When La$_3$YAl$_4$O$_{12}$ in Im$\bar{3}$m is calculated with r2SCAN meta-GGA (remark: doubtful: it includes the strain energy of another functional's geometry), the energy of mixing from LaAlO3 and YAlO3 in the Pm-3m structure is 4.081 meV/atom.